DFT results

Within transition-state theory on rev-vdW-DF2//r2SCAN+rVV10, the reaction MoOCl4 → MoOCl3* + Cl* at a full inhibitor layer of butylphosphonic acid (bound by BuPO3H2 → PC4H10O3* + ½ H2; 5.6 per nm²) on bare TiN(100) (1.78 nm² cell, gas at 10 Pa) (remark: not checked against measurements; a surface atom is drawn up, over an unknown barrier; each molecule is taken to wait as the bound ion; from a constrained structure, not a true saddle; its electronic state is in doubt; the adsorbed precursor is ionized, so this holds only at about one per cell; with estimated vibrations) is found to have an Arrhenius activation energy of the surface reaction starting from the adsorbed state at 400 °C of 6.35 eV and a log10(k/s⁻¹) from the adsorbed state at 400 °C of -36.7.
Within r2SCAN meta-GGA, the 11 O atoms (those within 4 Å of the defect) at interstitial H (charge -1; as H on metal; nearest metals Zn at 1.6 Å, Ga at 1.8 Å, In at 3.1 Å, Ga at 3.2 Å and Ga at 3.2 Å) in amorphous mixed oxide of indium, gallium and zinc in the atomic proportions 1:2:1 (remark: not checked against measurements; a learned potential made the glass; usually not the lowest form at this charge; without the cell's charged background, about 0.2 eV higher per unit of positive charge) is found to have a site-averaged initial-state O 1s CLBE shift relative to the same sites without the defect of -0.10 eV.
Within r2SCAN meta-GGA, the C–O complex (C_i–O_i) in 4H-SiC [#186] (4H polytype, charge +2, on the C site with 4 Si at 1.88 to 1.90 Å, atom: Si with 1 O at 1.67 Å and 3 C at 1.83 to 1.87 Å, 1.7 Å from the defect) is found to have a ground-state Bader charge of Si of 2.84 e and a change in Si Bader charge relative to the perfect crystal of 0.11 e.
Within RPBE, Si at the Σ5 (001) twist grain boundary in bcc Mo (1 solute atom per 0.99 nm²) (remark: the same calculation in r2SCAN missed its lab check) is found to have a solute segregation energy to the lowest-energy site from a substitutional site in bulk Mo (negative if bound) of -0.87 eV.
Within r2SCAN meta-GGA, a Zn atom (bonded to 4 O; 2.88 Å from the defect) at an O vacancy holding two H (charge 0; as two H on metals; the missing O was bonded to 1 In, 1 Ga and 2 Zn; nearest metals Zn at 2.0 Å, Zn at 2.0 Å, Ga at 2.5 Å, In at 2.8 Å and Zn at 3.1 Å) in amorphous mixed oxide of indium, gallium and zinc in the atomic proportions 2:1:2 (remark: such values missed their lab check; a learned potential made the glass; includes a lasting rearrangement of the glass) is found to have a ⁶⁷Zn NQCC (C_Q) of 8.3 MHz and an EFG asymmetry parameter η of 0.54.
Within PBE0-D3(BJ)//ωB97X-D3(BJ), the gas-phase dissociation AlMe2(CH2Ph) → AlMe2 + CH2Ph (remark: not checked against measurements) is found to have a bond strength (BDE, 0 K) of 2.89 eV.
The reaction O-Hf(OMe)3* + H2O + H2O → O-Hf(OH)(OMe)2* + MeOH + H2O (co-reactant's ligand exchange; following O-H* + Hf(OMe)4 → O-Hf(OMe)3* + MeOH; the grafted Hf is bonded to one O and one OH of the surface) on silanol-terminated SiO2(101) in the α-cristobalite structure, αOH = 4.9 OH/nm² (single silanols only) (1.63 nm² supercell) was studied in HSE06-D3(BJ)//r2SCAN+rVV10 (remark: not checked against measurements), where its pre-reaction co-adsorption energy of both molecules, negative for binding equals -1.69 eV, its E_rxn (separated products vs. separated reactants) equals 0.02 eV, its reaction energy from separated reactants to adsorbed products, before desorption equals -1.35 eV and its E(both gaseous products desorbed) − E(both adsorbed) equals 1.38 eV.
An In atom (bonded to 5 O; 2.07 Å from the defect) at an O vacancy (charge +2; the missing O was bonded to 1 In and 2 Ga; nearest metals In at 2.1 Å, Ga at 2.6 Å, Ga at 2.7 Å, Ga at 2.8 Å and Zn at 3.0 Å) in amorphous-phase InGaZnO4 was studied in HSE06 on r2SCAN geometries (remark: such values missed their lab check, which had only other elements; a learned potential made the glass; includes a lasting rearrangement of the glass), where its ¹¹⁵In quadrupolar coupling constant C_Q equals -186 MHz.
Within HSE06 on r2SCAN geometries, an extra Mo atom in porous OSG (SiCOH) with CH3:Si = 2:3 (charge state q = +1, electron chemical potential at midgap, average over the cells' most stable sites) (remark: not checked against measurements; the glass is a bond-switching model) is found to have a solution energy (atomic Mo reference) of -1.23 eV.
Within HSE06 on r2SCAN+rVV10 geometries, substitutional N_O defect at the (110) 180° domain wall of Pca2_1 Hf0.5Zr0.5O2 (with the tetragonal pattern reversed and the polar layers in register, cations ordered in planes that alternate along c, charge -1, defect at (0.25, 0.25, 0.25) of the non-polar parent's cell, 4-fold O site, one defect per 74 Å² of wall, wall moving with oxygen crossing the cation plane) (remark: not checked against measurements; depends on the cell's width) is found to have a total barrier to moving the same area of domain wall with no defect present of 0.283 eV.
A substitutional Cu impurity (Cu_Si) in Si (charge -2, spin 1/2, about Cs symmetry, nucleus: Si with 4 Si at 2.36 to 2.37 Å, 5.72 Å from the atom with the most spin, mean of 2 alike) was studied in PBEsol on HSE06 geometries (remark: the isotropic part lacks core polarization), where its A_iso(²⁹Si) equals -23.7 MHz and its ²⁹Si dipolar hyperfine coupling T (A∥ = a_iso + 2T) equals -3.86 MHz.
m-HfO2(-111), initially bare, θ(HBr) = 5.3 nm⁻² (1.31 nm² supercell) was studied in r2SCAN+rVV10 (remark: a rebuilt layer, which a real surface needn't reach), where its average Bader charge, before surface modification, on surface Hf atoms that receive 1 added Br equals 2.69 e, its mean net atomic charge (Bader) after modification, surface Hf with 1 added Br neighbors equals 2.68 e, its ⟨d(Hf–O)⟩ of the intact back bonds before modification for surface Hf bonded to 1 of the added Br atoms equals 2.133 Å and its avg. Hf-O back bond length, modified surface, intact bonds, surface Hf with 1 added Br equals 2.138 Å.
Within PBEsol + Boltzmann transport with a constant mean free path, monoclinic TaS3 (at the r2SCAN equilibrium geometry, lattice constants ordered b < a < c) (remark: the same calculation in r2SCAN missed its lab check; without dispersion, so weakly bound layers or chains may lie too far apart; a component's sign depends on the scattering that is assumed; so anisotropic that a polycrystal's value can lie far from the mean; numerically unsure, as it hardly conducts in one direction) is found to have a direction-averaged ordinary low-field Hall coefficient RH at 295 K (negative for electrons) of -69.4 ×10⁻¹⁰ m³/C.
An In atom (neighbours O at 2.09, 2.12, 2.16, 2.23 and 2.24 Å; nearest metal Ga at 3.16 Å; 4.3 Å from the defect) at an O vacancy (charge +1; the missing O was bonded to 1 In and 2 Ga; nearest metals Ga at 1.8 Å, Ga at 2.1 Å, In at 2.3 Å, In at 3.1 Å and In at 3.5 Å) in amorphous In-Ga oxide (In:Ga = 2:1) was studied in r2SCAN meta-GGA (remark: not checked against measurements; a learned potential made the glass; it may ionize in a larger cell; this method's Ga and In couplings were 30 to 70% too small in two measured radicals; the isotropic part lacks core polarization; this form is never the stable one in HSE06), where its isotropic part of the ¹¹⁵In hyperfine tensor equals 108 MHz, its smallest-magnitude eigenvalue of the In-115 hyperfine matrix equals 107 MHz, its middle eigenvalue of the In-115 hyperfine matrix (ordered by magnitude) equals 108 MHz and its largest-magnitude principal value of the ¹¹⁵In hyperfine tensor equals 110 MHz.
antipolar orthorhombic Pbca ZrO2 with a silicon cation fraction of 6.25% (epitaxial constraint: polar phase (001), biaxial strain 0%, orientation of lowest energy for this phase, 1 SQS, Zr30Si2O64) was studied in DFT (PBEsol) (remark: not checked against measurements), where its short lattice constant of the pseudocubic cell equals 5.038 Å, its intermediate pseudocubic lattice parameter equals 5.049 Å and its longest cell edge in the pseudocubic setting equals 5.290 Å.
the gas-phase reaction Ta(OEt)5 + H2O → Ta(OH)(OEt)4 + EtOH was studied in r2SCAN-D4//PBE0-D3(BJ) (remark: not checked against measurements; the saddle lies below the separated products; the reactants first form a complex; the barrier from the reactants' complex may be much higher), where its ΔH‡ (298 K), one step, relative to separated reactants equals -25.3 kJ/mol.
Within r2SCAN+rVV10, calcium and tantalum co-doped AlN, rocksalt phase, at 16.7% and 8.33% of the cation sites, respectively (stress-free, Al36Ca8Ta4N48 SQS supercell, one configuration) is found to have an ECN(N) of 5.1 and a d_mean(N), bond length of 2.059 Å.
Within B3LYP-D4/C-PCM with 12 explicit outer waters, the aqueous [TeO(HO2)2(OH)3]⁻ ion (octahedral, singlet, ligand bound by 2 O, protonated at O ×2; ligand, in any protonation state: peroxide) is found to have an average Te–O(ligand) bond length of 2.072 Å, an average Te=O bond length of 1.883 Å, a d_avg(Te–OH) of 1.974 Å, a nHB donated to outer-shell waters of 3 and a H-bond count with outer waters (solute as acceptor) of 7.
Within DFT (PBEsol), the band of the Ge-H stretch of GeH bonded to Ge and two Si (one mode per cell) at the reacting site after the step Si-H* + MoO2Cl2 → Si-MoO2Cl* + HCl on Si0.5Ge0.5(100)-(2×1):H (one H bonded to each dimer atom) (1.2 nm² surface cell) (remark: not checked against measurements; one random arrangement of the alloy; the product may have lower forms; rough, from few k-points) is found to have an IR intensity per cell summed over both in-plane directions of 61 km/mol.
defect complex of Al_In and H near the interface of amorphous HfO2 on amorphous In3GaZn2O8 (1.5 Å from interface 1 on the amorphous In3GaZn2O8 side) was studied in r2SCAN meta-GGA (remark: one site in one model; one charge is only metastable; the passivant doesn't stay bonded at the defect; its depth differs with its charge; the same calculation in HSE06 missed its lab check), where its (+1/0) charge transition level above the a-In3GaZn2O8 VBM equals 4.55 eV and its (+1/-1) charge transition level above the a-In3GaZn2O8 VBM equals 2.50 eV.
the In(NH2) + Cl channel of gas-phase InCl(NH2) dissociation was studied in B2GP-PLYP-D3(BJ)//ωB97X-D3(BJ) (remark: not checked against measurements), where its bond strength (BDE, 0 K) equals 2.18 eV.
Within r2SCAN meta-GGA, N on O's site in amorphous Ga-Zn oxide (Ga:Zn = 1:1) (at an O site originally bonded to Ga at 1.92 Å, Ga at 1.96 Å, Zn at 2.00 Å, Zn at 2.21 Å) (remark: a learned potential made the glass; not checked against measurements, and a related check on crystals missed; a single hole may be bound too weakly; one site in one model; the holes would rather be in the valence band) is found to have an effective U of the defect of 0.60 eV.
Within transition-state theory on r2SCAN+rVV10, the reaction [C4H7O2]* + HfCp(NMe2)3 → NMe2* + [C4H7O2]Hf(C5H5)(NMe2)2 (HfCp(NMe2)3 = (cyclopentadienyl)tris(dimethylamido)hafnium) at a full inhibitor layer of butanoic acid (bound by nPrCOOH + NH2* → C4H7O2* + NH3; 4.3 per nm²) on a-Si3N4 slab terminated by NH2 (4.3 nm⁻²) and NH (4.3 nm⁻²) (1.16 nm² surface unit cell, gas-phase pressure of 10 Pa) (remark: not checked against measurements; from a constrained structure, not a true saddle; its edge-sharing tetrahedra may be unusually reactive; one patch of a glass that a learned potential made; the final products' energy is unknown; the slab has a lower form; with estimated vibrations) is found to have a log10 of the net rate per site in s⁻¹ at 150 °C, ignoring competing reactions of -74.2, a log10 of the net rate per site in s⁻¹ at 250 °C, ignoring competing reactions of -60.9 and a log10 of the net rate per site in s⁻¹ at 350 °C, ignoring competing reactions of -51.8.
Within RPBE//rev-vdW-DF2, rhombohedral CoF3 [#167] (remark: not checked against measurements; open d shells are described poorly without a U) is found to have a ΔEf of -1.59 eV per atom. As measured, CoF3 (trigonal, R-3c) has a formation enthalpy of -2.02 eV/atom.